## shorted metal-ferroelectric-metal structure of Pca2_1 ZrO2(001) with Hf(0001) as top and bottom electrodes, 8 cation planes thick, hcp Hf strained to fit the film, abrupt single-domain model, polarization counted from cubic fluorite, planes counted from the interface that the polarization points away from
r2SCAN+rVV10 results
remark: not checked against measurements
average cation Bader charge in cation layer 7: 2.54 e
average cation Bader charge in cation layer 8: 2.05 e

## short-circuited Ru/wz-Al0.67Sc0.33N/Ru heterostructure with all layers (0001)-oriented, 8 cation planes thick, ordered alloy with zigzag chains of the rarer cation, hcp Ru strained to fit the film, abrupt single-domain model, with 1 N added for each outermost cation at its top interface, polarized toward the top interface, planes counted from the interface that the polarization points away from
r2SCAN+rVV10 results
remark: not checked against measurements
average cation Bader charge in cation layer 7: 2.23 e
average cation Bader charge in cation layer 8: 2.24 e

## Cr(001)/w-AlN(0001)/Cr(001) capacitor in short circuit, 8 cation planes thick, bcc Cr strained to fit the film, abrupt single-domain model, planes counted from the interface that the polarization points away from
r2SCAN+rVV10 results
remark: not checked against measurements
average cation Bader charge in cation layer 7: 2.39 e
average cation Bader charge in cation layer 8: 1.99 e